Compound; Symmetry; Case; Method; Remark; Result; observed
Ag₂ZnSiSSe₃; Cm; -; PBEsol; without LO-TO splitting; maximum zone-center phonon frequency (no LO-TO splitting) 457 cm-1; -
wurtzite MgSe; P6₃mc; -; PBEsol+D4; -; "softest optical mode frequency at q = 0 (negative if unstable) 52.45 cm-1; mean high-frequency relative permittivity 4.755; direction-averaged n(0) 2.180; Δn (ne − no) 0.031"; "MgSe (rock salt, Fm-3m): refractive index 2.44 (at 589 nm); MgSe (rock-salt, Fm-3m): electronic permittivity 5.95"
PbNbO3; Pm-3m; on the lattice of BaNbO3; HSE06; -; electronic density of states near the Fermi level (within about 0.2 eV) 0.348 states/eV per atom; -
ZnZr₂N; R-3m; -; HSE06; -; "electronic density of states near the Fermi level (within about 0.2 eV) 0.358 states/eV per atom; avg. Fermi velocity vF 5.141 10⁵ m/s"; -